Simulation summary

[PBEsol on r2SCAN geometries] one Mg interstitial in organosilicate glass (SiCOH) with one CH3 per Si, in the 0 charge state, mean over the most stable site of each cell (remark: not checked against measurements; the glass is a bond-switching model): solution energy with respect to elemental bulk Mg = 1.15 eV, solution energy relative to a free magnesium atom = -0.57 eV
[DD-r2SCAN] InGaZnO4 (P2/m), vacancy of Ga next to a vacancy of O, with its cations ordered, on the O site with 2 Ga + 2 Zn neighbours at a mean 2.03 Å, net spin 1 μB at charge +2 and 2 μB at charge +1, in a metastable form at charge +1 (remark: one charge is never the lowest (negative U)): (+2/+1) level relative to the valence band maximum = 3.62 eV, (+2/+1) level's depth below the conduction band minimum = 0.46 eV
[r2SCAN meta-GGA] oxygen-vacancy–fluorine complex near the amorphous SiO₂/amorphous InGaZnO₄ interface (model no. 2), z = 6.4 Å into amorphous InGaZnO₄, with z = 0 at interface 2 (remark: one site in one model; includes a wider rearrangement of the stack; a lower structure may be missing; not checked against measurements): Eb (positive if bound) vs. interstitial F 7.0 Å into amorphous InGaZnO₄, EF at the valence band maximum of amorphous InGaZnO₄ = 0.58 eV, F dissociation energy to interstitial F 7.0 Å into a-InGaZnO₄, EF at mid-gap of a-InGaZnO₄ = 1.12 eV, fluorine binding energy with respect to interstitial F 7.0 Å into amorphous InGaZnO₄ (positive = bound), Fermi level at the conduction-band minimum of amorphous InGaZnO₄ = 1.12 eV
[HISS] ordered Hf₀.₅Zr₀.₅O₂ (Pc), H interstitial, M_tot = 0 μ_B at q = +1, M_tot = 1 μ_B at q = 0 (remark: one charge is never the lowest (negative U); this method missed its lab check): (+1/0) level relative to the valence band maximum = 6.00 eV, (+1/0) level's depth below the conduction band minimum = 0.50 eV
[PBE0-D3(BJ)//ωB97X-D3(BJ)] bimolecular gas-phase addition step HCHO + RuO₄ → RuO₂(HCOO)(OH) (remark: not checked against measurements; spin-contaminated; part of the path wasn't followed, so the barrier may be higher): ΔH‡(298 K) relative to separated reactants on the singlet surface = 27.3 kJ mol⁻¹
[harmonic transition-state theory on RPBE//rev-vdW-DF2] reaction CuCl* → Cu* + Cl* on Al-terminated θ-CuAl2(001) precovered with 6.8 CH3 per nm², simulation cell of 1.46 nm² in the surface plane (remark: the surface itself rearranges; the layer rearranges into a higher form than its reference, and a lower one may exist; an adsorbed atom has sunk below the surface; the saddle has no imaginary mode on a rigid slab): base-10 logarithm of the per-site reverse rate constant in s⁻¹ at 300 °C and unit coverages = 5.1
[CCSD(T)//ωB97X-D3(BJ)] dissociative electron ionisation of an isolated SnH₂(CF₃) molecule giving neutral SnH(CF₃), H⁺ and 2 outgoing electrons (remark: not checked against measurements): thermochemical threshold at 0 K = 15.46 eV
[r2SCAN-D4/SMD//B3LYP-D4] hydrolytic cleavage of the Si–H bond in Si(SiH₃)₃-H (a cluster representing silicon) in liquid water, +3 explicit H2O, pure H2O, associative (remark: this method missed its lab check): Gibbs free energy of association of the separated reactants into the reactant complex at 25 °C = 22.1 kJ mol⁻¹, ΔGIM relative to the sum of the isolated reactants (adduct intermediate, T = 25 °C) = 112.0 kJ mol⁻¹, ΔG‡ of TS2 measured from the separated reactants at 25 °C (Si–H scission and 2 H transfers) = 123.5 kJ mol⁻¹, ΔG of the product complex vs. separated reactants (25 °C) = -23.1 kJ mol⁻¹
[optB88-vdW//rev-vdW-DF2] Al(N(CH₃)₂)2* + TaBr₅* → Al(N(CH₃)₂)2Br* + TaBr₄* on the Al-terminated Al₃Ta(110) surface (remark: the same calculation in rev-vdW-DF2 missed its lab check; only an estimate, as no saddle converged; further bonds break past the saddle): activation energy relative to the separately adsorbed reactants = 0.03 eV
[scalar-relativistic r2SCAN] an isolated pair of neutral Tc and Ru atoms, lowest electronic state found, relative to the separate atoms (remark: not checked against measurements; r2SCAN's free Tc atom has a configuration that isn't the lowest in CCSD(T)): potential energy of interaction with the atoms 1.6 Å apart = 2.854 eV, potential energy of interaction with the atoms 1.8 Å apart = -1.866 eV, potential energy of interaction with the atoms 2 Å apart = -2.655 eV
[HSE06 ΔSCF on r2SCAN geometries] amorphous oxide with a metal composition of In:Ga:Zn = 1:1:2, O atom (neighbours Zn at 1.98 Å (which has 3 O), In at 2.08 Å (6 O), In at 2.16 Å (6 O); 3.37 Å from the defect) at an O vacancy (charge 0; the missing O was bonded to 1 In and 2 Zn; nearest metals In at 1.8 Å, Zn at 1.8 Å, Zn at 2.2 Å, Zn at 2.8 Å and In at 3.4 Å) (remark: not checked against measurements; a learned potential made the glass): ΔEB(O 1s) with respect to the pristine-film O average = -1.13 eV
[r2SCAN ΔSCF] amorphous HfO₂ MIM capacitor with Ru(0001) electrodes, O atom (bonded to 3 Hf at 2.15 to 2.20 Å and 1 Ru at 2.17 Å; 2.2 Å into the amorphous HfO2 from the electrode's outer plane) in a stack (remark: atoms' shifts narrowly missed their lab check; one small model of the interface; the stack has a lower, rebuilt form; the oxide's binding energies are probably too high): O 1s core-electron binding energy (CEBE) from the Fermi level, with one-line calibration to experiment = 530.28 eV
[ωB97M-V//ωB97X-D3(BJ)] SiHI⁻ + Cl dissociation channel of electron attachment to an isolated SiHClI molecule (remark: not checked against measurements): thermochemical threshold at 0 K = 1.83 eV
[r2SCAN+rVV10] MeNH2 adsorbed on bare Co(0001), coverage 1.19 per nm², intact: min. d(N–Co), adsorbate N to surface Co = 2.09 Å, largest C-N bond length change, adsorbed minus free molecule = 0.015 Å, largest C-H bond length change, adsorbed minus free molecule = -0.008 Å, largest N-H bond length change, adsorbed minus free molecule = 0.005 Å
[optB86b-vdW on r2SCAN geometries] Ti₂CN (I4₁/amd), Al interstitial, ordered alloy (remark: not checked against measurements): Al defect formation energy (reference: elemental bulk Al) = 7.30 eV
[r2SCAN+rVV10] 2-atom ruthenium nucleus on the clean MgO(100) surface, minimum-energy surface-parallel geometry: smallest Ru-Ru separation within the cluster = 2.26 Å, min. distance to a surface oxygen atom = 2.13 Å, Bader charge transfer from the cluster to the support (positive when the cluster loses electrons) = -0.31 e, total Hirshfeld spin moment of the cluster = 5.6 μ_B, E_adh (vs. isolated cluster at its as-adsorbed geometry, positive if bound) = 2.43 eV